DFT results

DFT-HSE06 predicts that interstitial B in alpha-quartz SiO2 (P3221) (charge +2, spin 1/2, about C1 symmetry, nucleus: B with 3 O at 1.48 to 1.54 Å and 1 Si at 2.33 Å, part of the defect and with the most spin) (remark: this charge is never the stable one) has a CQ(¹¹B) of -1.91 MHz, a ηQ of 0.43, an integrated spin magnetization in the atom's Voronoi volume of 0.729 electrons, a s-orbital spin population in the atom's PAW sphere of 0.131 electrons and an atomic p spin population ρp (PAW sphere) of 0.305 electrons. r²SCAN+rVV10//rev-vdW-DF2 gives the step in which adsorbed MoF6 and adsorbed SiI3 react to give adsorbed MoF5 and adsorbed SiFI3 on Si-terminated Mo3Si(110) (remark: the same calculation in rev-vdW-DF2 missed its lab check; further bonds break past the saddle) an activation energy Ea (reference: reactants adsorbed separately) of 1.56 eV. LAK on r²SCAN geometries gives an In atom (neighbours O at 2.07, 2.11, 2.11, 2.18, 2.40 and 2.44 Å; nearest metal In at 3.12 Å; 4.98 Å from the defect) at an O vacancy holding one H (charge 0; as H on metal; the missing O was bonded to 3 In and 1 Zn; nearest metals Zn at 2.1 Å, In at 2.1 Å, In at 2.2 Å, In at 2.4 Å and In at 3.4 Å) in amorphous In-Zn oxide (In:Zn = 5:1) (remark: a learned potential made the glass; it may ionize in a larger cell; this form is never the stable one in HSE06) a s-orbital spin population in the atom's PAW sphere of 0.002 electrons, a p-electron spin moment of the atom within its PAW sphere of 0.001 electrons and a local d spin magnetization in the PAW sphere of 0.000 electrons. rev-vdW-DF2 predicts that the CN adlayer on the Si-terminated (10-11) surface of hexagonal MoSi2 (slab cell with a surface area of 1.07 nm²) (remark: the surface itself rearranges) has an electron work function at a surface coverage of 7.5 nm⁻² of 6.65 eV, an adsorbate Bader charge, averaged over the adlayer, at 7.5 adsorbates/nm² of -1.63 e, an electron work function at a surface coverage of 8.4 nm⁻² of 7.27 eV and an adsorbate Bader charge, averaged over the adlayer, at 8.4 adsorbates/nm² of -1.53 e. RPBE gives the Σ77 (8-23)[11-2] symmetric tilt grain boundary in fcc Rh (remark: the same calculation in r2SCAN missed its lab check; a lower structure may exist; may depend on the cell's size) an interfacial energy of the grain boundary of 1.278 J m⁻². B3LYP-D4/C-PCM gives H3PO4-mediated Si–O bond scission in the SiO2 model cluster Si(OSiH3)(OH)2-OSiH3 in water (3 extra explicit H2O, [etchant] = 1 M, associative pathway) (remark: this method missed its lab check) a Gibbs free energy increase at 25 °C between the two points that define the ωB97M-V barrier of 69.2 kJ mol⁻¹. rev-vdW-DF2 gives Ni(PF3)4 adsorbed on (110)-oriented, Al/Ni-terminated NiAl after prior adsorption of 4.9 Al(CH3) per nm² (slab cell with a surface area of 1.64 nm²) (remark: this method missed its lab check on clean surfaces) a surface binding energy of the adsorbate, Eb (negative if bound) of -0.64 eV and a shift in adsorption energy vs. the clean surface (positive if weaker) of -0.20 eV. RPBE//rev-vdW-DF2 gives Al(CH3CH(CH2)CH3)3* + CuCl* → Al(CH3CH(CH2)CH3)3Cl* + Cu* on the Al-terminated θ-CuAl2(001) surface (remark: this method puts whole depositions too far uphill; the surface itself rearranges) a reaction energy at infinite separation of the adsorbed species of -0.08 eV. scalar-relativistic MP2 gives a single gas-phase pair of neutral Ar and As atoms (state: lowest found, energy reference: free atoms) (remark: not checked against measurements) a pair potential V(r) at r = 2.6 Å of 0.791 eV, a pair potential V(r) at r = 2.8 Å of 0.413 eV, a pair potential V(r) at r = 3 Å of 0.205 eV, a pair potential V(r) at r = 3.25 Å of 0.073 eV and a pair potential V(r) at r = 3.5 Å of 0.017 eV. r²SCAN+rVV10 gives SiMe3Cl adsorbed on bare Al(111) (coverage 0.91 per nm², intact) a surface distortion energy of 0.00 eV, an adsorbate preparation energy of 0.00 eV, an interaction energy (E_int) of the distorted fragments, adsorbate and surface of -0.38 eV and a nonlocal dispersion contribution to the adsorption energy of -0.25 eV. harmonic transition-state theory on r²SCAN+rVV10//rev-vdW-DF2 gives Rh(CH3CH(CH2)CH3)(PF3)2* + H* → Rh(PF3)2* + CH3CH(CH3)CH3* on the Al/Rh-terminated RhAl(110) surface (remark: the same calculation in rev-vdW-DF2 missed its lab check on barriers) a log10 of the forward rate constant in s⁻¹ at 200 °C, per site at unit coverages of 8.8, a log10 of the forward rate constant in s⁻¹ at 300 °C, per site at unit coverages of 9.6, a log10 of the forward rate constant in s⁻¹ at 400 °C, per site at unit coverages of 10.1 and a 300 °C reverse rate constant per site at unit coverages, log10(k/s⁻¹) of 2.5. DD-r²SCAN predicts that Hg on Zr's site in monoclinic ZrO2 (P21/c) (net spin 0 μB at charge 0 and 1 μB at charge -1, in a metastable form at charge -1) (remark: one charge is never the lowest (negative U); one vibration describes it poorly; from an extrapolated curve; such barriers missed their lab check, and real ones can be far lower) has a classical e⁻ capture barrier (CCD curve crossing, q_initial = 0) of 0.05 eV. r²SCAN ΔSCF on r²SCAN+rVV10 geometries gives an F atom (bonded to C; F-C 1.37 Å; one of 4 alike) of intact adsorbed hexafluorobutadiene on clean Si-Co-Si trilayer-terminated CoSi2(111) (θ = 0.91 nm⁻²) (remark: not checked against measurements; at best metastable, as a reacted form is lower) a F 1s core-electron binding energy (CEBE) shift vs. isolated C4F6 (F attached to C, 1.31 Å from the adjacent heavy atom), with the work function of the surface without adsorbate added of -3.61 eV, an initial-state part of the F 1s shift (relative to F bonded to C in gaseous C4F6, 1.31 Å from its heavy neighbour, after adding the adsorbate-free surface's work function) of -1.22 eV and a final-state (screening) part of the F 1s shift (relative to F bonded to C in gaseous C4F6, 1.31 Å from its heavy neighbour, after adding the adsorbate-free surface's work function) of -2.39 eV. r²SCAN-D4//ωB97X-D3(BJ) predicts that dissociative electron attachment to gas-phase TaCl4I yielding Cl⁻ and TaCl3I (remark: not checked against measurements) has a minimum energy thermochemically required for the reaction at 0 K of 0.15 eV. optB88-vdW//rev-vdW-DF2 gives CH2CHCH* → CHCHCH* + H* on the Si-terminated TaSi2(10-12) surface (remark: not checked against measurements) a reaction energy at infinite separation of the adsorbed species of -0.43 eV. r²SCAN+rVV10 predicts that a full inhibitor layer of acetylacetone (enol) (bound by Hacac → C5H7O2* + ½ H2) on clean (111) surface of platinum (surface cell area 1.67 nm², 2.4 molecules nm⁻²) (remark: the first product reacted further) has a diameter of the largest gap after removing the most weakly bound molecule of 5.1 Å, a surface coverage θ from the molecules' van der Waals radii of 0.88, a largest opening diameter of 1.6 Å and a mean molecular height above the surface, measured to the topmost atom of 4.2 Å. scalar-relativistic PBE0 gives a single gas-phase pair of neutral Zr and Mo atoms (state: lowest found, energy reference: free atoms) (remark: not checked against measurements) a pair potential V(r) at r = 0.3 Å of 10157.3 eV, a pair potential V(r) at r = 0.35 Å of 6860.0 eV, a pair potential V(r) at r = 0.4 Å of 4887.5 eV, a pair potential V(r) at r = 0.45 Å of 3443.7 eV, a pair potential V(r) at r = 0.5 Å of 2464.9 eV and a pair potential V(r) at r = 0.6 Å of 1371.6 eV. LAK on r²SCAN geometries gives an O atom (bonded to 2 In and 1 Ga; 3.58 Å from the defect) at interstitial H (charge -1; as a hydroxyl; nearest metals In at 2.4 Å, In at 2.7 Å, In at 2.7 Å, In at 2.8 Å and In at 3.0 Å) in In-Ga-O in the amorphous phase (In:Ga at. ratio 1:2) (remark: such values missed their lab check; a learned potential made the glass; it may ionize in a larger cell; metals trap two of the electrons, and in HSE06 such forms are almost never as stable as charge +1; includes a lasting rearrangement of the glass) a ¹⁷O quadrupolar coupling constant C_Q of 3.71 MHz. ωB97M-V//r²SCAN+rVV10 predicts that the reaction O-H* + O-WF5* → (O)2WF4* + HF (later ligand exchange; following O-H* + WF6 → O-WF5* + HF; the grafted W is bonded to one O and one OH of the surface) on amorphous InGaZnO4 with 6.9 OH per nm² (1.16 nm² cell) (remark: r2SCAN+rVV10 missed its lab check on barriers; one patch of a glass that a learned potential made) has a ΔE‡ of 1.00 eV and a reverse barrier from the adsorbed products of 0.79 eV. HSE06-D3(BJ) on r²SCAN+rVV10 geometries gives one Kr atom on free-standing monolayer h-BN with a triangular nine-atom hole (six B and three N) whose 9 rim atoms each carry one H (in the van der Waals well) a calculated Eg at Γ (96-atom periodic sheet) of 5.28 eV. PBEsol on r²SCAN geometries predicts that the (111) coherent twin boundary in InP (F-43m) (rotation twin, +3% strain along the plane normal (tension positive), mechanical work at that constant stress taken into account) (remark: not checked against measurements) has a fault energy per unit area of 7.3 mJ/m². LAK on r²SCAN geometries gives an O atom (bonded to 1 In and 2 Ga; 3.49 Å from the defect) at an O vacancy holding two H (charge +2; as one H on metal and a hydroxyl; the missing O was bonded to 1 Ga and 3 Zn; nearest metals Ga at 1.7 Å, Zn at 2.1 Å, Zn at 2.2 Å, Zn at 2.7 Å and Ga at 3.0 Å) in amorphous In-Ga-Zn-O (In:Ga:Zn = 1:3:2) (remark: such values missed their lab check; a learned potential made the glass; includes a lasting rearrangement of the glass) a ¹⁷O quadrupolar coupling constant C_Q of 3.81 MHz. r²SCAN + T-matrix and Boltzmann transport gives F on Si's site in diamond cubic Si (Fd-3m) (neutral, 1 unpaired electron, F relaxed off the site, like an interstitial beside a vacancy, 1e20 defects/cm³, 300 K, relaxation-time approximation) (remark: this method missed its lab check; leaves out scattering by the defect's spin or reorientation; rough, as its spin state depends on the k-points; rough, as an atom is too loosely held to be harmonic) a vibrational frequency below which modes carry 50% of the phonon heat flux of 1.2 THz and a phonon MFP at 50% thermal conductivity accumulation of 840 nm. DD-RSH-CAM predicts that the Ag interstitial (Ag_i) in tungstenite (WS2) (P63/mmc) (remark: a lower state may be missing; a further charge may be stable; this method missed its lab check) has a highest stable charge state of 1 e and a lowest charge state that is stable of 0.00 e. r²SCAN on rescaled PBEsol geometries predicts that a freestanding 0.8-nm-thick (110)-oriented thin film of CoAl (Pm-3m) (slab of 4 atomic layers, ordered N adlayer (8.9 atoms/nm²) on the top surface) has a Fermi-level DOS normalized per conductor atom of 0.648 states/(eV atom). DFT-r2SCAN gives an Au dopant on a Hf site (Au_Hf) in m-HfO2 (spin magnetic moments of 1 and 0 μB in charge states 0 and -1, respectively) (remark: one charge is never the lowest (negative U); from an extrapolated curve; such values missed their lab check) a Franck–Condon shift dFC in charge state 0, from the geometry of charge state -1 of 0.93 eV and a mean number of phonons emitted (Huang–Rhys factor) on relaxing in charge state 0 from the charge -1 geometry of 29. ωB97X-D3(BJ) predicts that the gas-phase insertion reaction of SiCl2 with HfCl4 giving Hf(SiCl3)Cl3 (remark: the bond is only partly broken in the product) has a Hf···Cl separation in the product after cleavage of this bond of 2.67 Å, a product Mayer bond order for the broken hafnium–chlorine bond of 0.43, a length of the newly formed Hf–Si bond in the product of 2.65 Å, a BO_Mayer(Hf–Si) of the new bond in the product of 0.76, a length of the newly formed Si–Cl bond in the product of 2.19 Å and a BO_Mayer(Si–Cl) of the new bond in the product of 0.85. DD-PBE0 gives one F atom replacing one O atom in amorphous In-Ga-Zn oxide (In:Ga:Zn atomic ratio 2:1:1) (in place of an O atom that was bonded to two Zn (1.91, 1.95 Å) and two In (2.13, 2.14 Å)) (remark: a learned potential made the glass; not checked against measurements; one site in one model; may include the glass's own relaxation; includes a lasting rearrangement of the glass) a transition level (1+/1-) below Ec of -0.20 eV. LAK + Boltzmann transport with a constant mean free path gives hcp Cs (structure optimized with r2SCAN) (remark: the same calculation in r2SCAN missed its lab check) an apparent carrier concentration from the magnitude of the mean Hall coefficient at 295 K of 0.870 ×10²² cm⁻³ and a Hall mobility per nanometre of carrier mean free path (T = 295 K) of 2.25 cm² V⁻¹ s⁻¹. HSE06 on r²SCAN geometries predicts that an O atom (bonded to 3 In and 1 Ga; 2.57 Å from the defect) at interstitial H (charge +1; as a hydroxyl; nearest metals Zn at 2.3 Å, In at 2.6 Å, Ga at 2.7 Å, In at 2.7 Å and In at 2.9 Å) in amorphous In-Ga-Zn-O (In:Ga:Zn = 4:1:1) (remark: such values missed their lab check; a learned potential made the glass; includes a lasting rearrangement of the glass) has a ¹⁷O quadrupolar coupling constant C_Q of -2.13 MHz. B2GP-PLYP-D3(BJ)//ωB97X-D3(BJ) predicts that O atom loss from gaseous As(O)H to form AsH (remark: not checked against measurements) has a bond dissociation energy at 0 K of 4.61 eV. ωB97M-V/C-PCM//B3LYP-D4 gives the reaction HF + SiHF2(GeH3) → SiF3(GeH3) + H2 in aqueous solution (1 M undissociated species in pure water, implicit solvent only) (remark: checked against only a few measurements) a ΔG at 25 °C of -124.8 kJ mol⁻¹.